crystal; case; theory; remark; result
C atom adsorbed on Ru(10-15) at a CO precoverage of 8.9 nm⁻²; lateral cell area: 1.35 nm²; RPBE//rev-vdW-DF2; "the same calculation in rev-vdW-DF2 missed its lab check on clean surfaces; the search may have missed a lower arrangement of the layer"; "formation energy referenced to gas-phase CH4 and H2 1.52 eV; change in adsorption energy relative to the clean surface (positive = weaker binding) 0.11 eV"
F on O's site in amorphous In-Ga-Zn oxide (In:Ga:Zn = 2:1:3); at an O site originally bonded to Zn at 1.98 Å, Zn at 2.08 Å, In at 2.17 Å, In at 2.22 Å, Fermi level at the conduction band minimum, against ½F2 and ½O2; HSE06; "a learned potential made the glass; not checked against measurements; one site in one model; in a larger cell the conduction band may take its electrons"; charged-state formation energy (q = -1) 1.22 eV
SiCH3 adsorption on Ru/Si-terminated CsCl-type RuSi(110); -; optB88-vdW//rev-vdW-DF2; the same calculation in rev-vdW-DF2 missed its lab check; formation energy referenced to gas-phase CH4, SiH4 and H2 -0.30 eV
an interstitial O2 molecule in amorphous In-Ga-Zn oxide (In:Ga:Zn = 3:2:1); at a site beside a void where it rests at charge 0 as a triplet O2 molecule, with O bonded to no metal, and O bonded to no metal, Fermi level at the conduction band minimum, against O2 gas; HSE06; "a learned potential made the glass; not checked against measurements, and a related check on crystals missed; without dispersion; one site in one model"; "charged-state formation energy (q = 0) 0.46 eV; charged-state formation energy (q = -1) 0.68 eV"
Cl on O's site in amorphous In-Zn oxide (In:Zn = 1:5); at an O site originally bonded to Zn at 1.96 Å, Zn at 1.99 Å, Zn at 2.01 Å, Zn at 2.09 Å, Fermi level at the conduction band minimum, against ½Cl2 and ½O2; DD-PBE0; "a learned potential made the glass; not checked against measurements; one site in one model; the ion has left its site, so it's more like an interstitial near a neutral vacancy; includes a lasting rearrangement of the glass"; charged-state formation energy (q = -1) 3.30 eV
Rh(EtCp) adsorbed on Rh(111); -; optB88-vdW//rev-vdW-DF2; the same calculation in rev-vdW-DF2 missed its lab check; ΔEf (vs. Rh(s), CH4(g), H2(g)) 5.88 eV
self-trapped holes (a peroxide at charge +2) in amorphous InGaZnO4 (cooled at 3 K/ps); on atoms within a few Å of an O site at the top of the valence band, originally bonded to Ga at 1.82 Å, Zn at 1.98 Å, Zn at 2.02 Å, Zn at 2.11 Å, Fermi level at the conduction band minimum, against the perfect film; HSE06 (relaxed in HSE06); "a learned potential made the glass; not checked against measurements, and a related check on crystals missed; one site in one model"; "charged-state formation energy (q = +2) 3.34 eV; charged-state formation energy (q = +1) 1.97 eV"
NH2 adsorbed on Mo(110) with a precoverage of 4.5 N(CH3)2 nm⁻²; lateral cell area: 1.12 nm²; r2SCAN+rVV10//rev-vdW-DF2; "the same calculation in rev-vdW-DF2 missed its lab check on clean surfaces; the layer rearranges into a higher form than its reference, and a lower one may exist"; "formation energy referenced to gas-phase NH3 and H2 -0.90 eV; change in adsorption energy relative to the clean surface (positive = weaker binding) 0.40 eV"
AlClI3 adsorbed on Al/Rh-terminated RhAl(110); -; rev-vdW-DF2; "this method missed its lab check; some starts fell apart, so it may be short-lived"; E_form using solid Al and HCl, HI and H2 gases as references -6.65 eV
F interstitial in 1:1:4 (In:Ga:Zn) amorphous In-Ga-Zn oxide; site occupied as fluoride at defect charge -1, F lying 2.02 and 2.07 Å from two Zn cations and 2.23 Å from one In, electron chemical potential at the CBM, ½F2 reference state; DD-PBE0; "a learned potential made the glass; not checked against measurements; one site in one model"; charged-state formation energy (q = -1) -3.58 eV
V_O containing one H in amorphous In_4Ga_2Zn_3O_x; mean of 3 sites with 3 In + 1 Zn neighbors, EF = E_CBM, relative to ½O2 and ½H2; HSE06; "a learned potential made the glass; not checked against measurements"; charged-state formation energy (q = +1) 2.77 eV
O-site N dopant in a-Ga2O3; O site with O–Ga bonds of 1.85, 1.85 and 1.96 Å before defect formation, εF at the CBM, μ = ½E(N2) and ½E(O2); DD-PBE0; "a learned potential made the glass; not checked against measurements, and a related check on crystals missed; one site in one model"; "charged-state formation energy (q = +1) 7.22 eV; charged-state formation energy (q = -1) 3.33 eV"
interstitial H near the Si4O5N2/Si(001) interface; 1.9 Å into the amorphous Si4O5N2 from interface 2, bonded to 1 N at charge +1, bonded to 1 Si at charge -1, Fermi level at the VBM of Si, against H2 molecules; HISS; "one site in one model; not checked against measurements"; "ΔHf (q = +1) -0.44 eV; ΔHf (q = 0) 1.16 eV"
CCO on the (111) surface of platinum; -; r2SCAN+rVV10//rev-vdW-DF2; the same calculation in rev-vdW-DF2 missed its lab check; formation energy referenced to gas-phase CH4, H2O and H2 3.19 eV
NH2/Ir(111) with 3.1 acac nm⁻² preadsorbed; 1.61 nm² cell, acac: acetylacetonate; r2SCAN+rVV10//rev-vdW-DF2; "the same calculation in rev-vdW-DF2 missed its lab check on clean surfaces; the layer rearranges into a lower form than its reference; the layer has a lower arrangement that the search missed; the search may have missed a lower arrangement of the layer"; formation energy referenced to gas-phase NH3 and H2 0.14 eV
F interstitial in 3:1:1 (In:Ga:Zn) amorphous In-Ga-Zn oxide; fluoride site at q = -1, F–In bond lengths 2.24, 2.43 and 2.49 Å, EF at the CBM, referenced to ½F2; HSE06 (relaxed in HSE06); "a learned potential made the glass; not checked against measurements; one site in one model"; charged-state formation energy (q = -1) -2.97 eV
CoCp adsorbed on Co/Si-terminated CoSi(100); -; optB88-vdW//rev-vdW-DF2; the same calculation in rev-vdW-DF2 missed its lab check; ΔEf (vs. Co(s), CH4(g), H2(g)) 4.30 eV
Cu(C2H4) adsorbed on Cu(111); -; optB88-vdW//rev-vdW-DF2; the same calculation in rev-vdW-DF2 missed its lab check; ΔEf (vs. Cu(s), CH4(g), H2(g)) 2.09 eV
chlorine incorporated in place of oxygen in an amorphous In-Ga-O network (In-to-Ga ratio of 1 to 1); on a threefold O site with Ga (1.84, 1.86 Å) and In (2.08 Å) neighbors in the defect-free host, Fermi energy at the conduction band edge, with respect to ½Cl2 and ½O2; DD-PBE0; "a learned potential made the glass; not checked against measurements; one site in one model; the ion has left its site, so it's more like an interstitial near a neutral vacancy"; charged-state formation energy (q = -1) 3.67 eV
interstitial O near the SiO2/Si(110) interface; 2.0 Å into the Si from interface 1, bonded to 2 Si at charge 0, Fermi level at the VBM of Si, against O2 molecules; HSE06; "one site in one model; not checked against measurements"; ΔHf (q = 0) -3.20 eV
CH2C(CH)CH2 adsorbed on the Al-terminated θ-CuAl2(001) surface; -; optB88-vdW//rev-vdW-DF2; "the same calculation in rev-vdW-DF2 missed its lab check; the surface itself rearranges"; formation energy referenced to gas-phase CH4 and H2 3.15 eV
Ta(NH2)(HI)I adsorbed on N-terminated ε-TaN(10-11); -; RPBE//rev-vdW-DF2; "the same calculation in rev-vdW-DF2 missed its lab check; some starts fell apart, so it may be short-lived"; E_form using solid Ta and HI, NH3 and H2 gases as references -2.45 eV
chlorine incorporated in place of oxygen in an amorphous In-Ga-O network (In-to-Ga ratio of 1 to 2); O site with d(O–Ga) = 1.83 Å and d(O–In) = 2.06, 2.15 Å in the defect-free cell, εF at CBM, μ = ½E(Cl2) and ½E(O2); DD-PBE0; "a learned potential made the glass; not checked against measurements; one site in one model"; "charged-state formation energy (q = +1) 2.72 eV; charged-state formation energy (q = -1) 2.56 eV"
cyclo[CCH2CHCHCHCH2CH2CH] on the Si termination of IrSi(011) (axis setting b < a < c); -; r2SCAN+rVV10//rev-vdW-DF2; the same calculation in rev-vdW-DF2 missed its lab check; formation energy referenced to gas-phase CH4 and H2 8.33 eV
SiH3SiHSiH3 on Ni-terminated δ-Ni2Si(100), indexed with b < a < c; -; RPBE//rev-vdW-DF2; "the same calculation in rev-vdW-DF2 missed its lab check; a bond is so stretched that an adsorbate may be little more than its pieces; some starts fell apart, so it may be short-lived"; formation energy referenced to gas-phase SiH4 and H2 -2.50 eV
interstitial H in amorphous In-Ga-Zn oxide (In:Ga:Zn = 2:1:1); mean over 3 sites with 1 In + 2 Zn around the hydroxyl's O, Fermi level at the conduction band minimum, against ½H2; HSE06; "a learned potential made the glass; not checked against measurements"; charged-state formation energy (q = +1) -0.89 eV
fluorine interstitial (F_i) in amorphous In-Zn oxide with In:Zn = 1:3; fluoride site in the -1 state, cation–F distances 2.04 Å (Zn), 2.31 Å (In), 2.36 Å (Zn), EF at the CB edge, vs. ½F2; HISS; "a learned potential made the glass; not checked against measurements; one site in one model"; charged-state formation energy (q = -1) -3.51 eV
near-interface oxygen vacancy in a-Al2O3/a-InGaZnO4; 0.2 Å deep in a-InGaZnO4 from interface 1, bonded to 1 Al, 1 Ga and 1 Zn, for EF at the valence band edge of a-InGaZnO4 and O2 molecules as the reservoir; HSE06; "one site in one model; a lower structure may be missing; not checked against measurements"; ΔHf (q = +2) -1.84 eV
interstitial O in amorphous In-Ga-Zn oxide (In:Ga:Zn = 5:1:6); at a site where it rests at charge 0 as a peroxide ion, with O bonded to Ga at 1.88 Å, Zn at 1.98 Å, and O bonded to Zn at 1.98 Å, Zn at 2.01 Å, Fermi level at the conduction band minimum, against ½O2; HSE06; "a learned potential made the glass; not checked against measurements, and a related check on crystals missed; a single hole may be bound too weakly; one site in one model; includes a lasting rearrangement of the glass"; charged-state formation energy (q = -1) 0.43 eV
Si-terminated PtSi(011) slab (axes b < a < c) carrying adsorbed CH3NH; -; r2SCAN+rVV10//rev-vdW-DF2; the same calculation in rev-vdW-DF2 missed its lab check; formation energy referenced to gas-phase CH4, NH3 and H2 -0.41 eV
F interstitial in 1:4:1 (In:Ga:Zn) amorphous In-Ga-Zn oxide; site mean, EF set to the CBM, μ = ½E(F2); HISS; "a learned potential made the glass; not checked against measurements"; charged-state formation energy (q = -1) -4.04 eV
an O vacancy near the interface of amorphous HfO2 on amorphous InGaZn4O7; 4.0 Å into the amorphous InGaZn4O7 from interface 1, at a site bonded to 1 In + 3 Zn, Fermi level at the VBM of amorphous InGaZn4O7, against O2 molecules; HSE06; "one site in one model; not converged with the cell's size; not checked against measurements"; ΔHf (q = 0) 3.38 eV